r2SCAN meta-GGA predicts that L12 LaPb3 [Pm-3m, No. 221] has a field gradient Vzz (La) of 0.00 ×10²¹ V/m², a field gradient Vzz (Pb) of 39.3 ×10²¹ V/m² and a field gradient's asymmetry (Pb) of 0.00.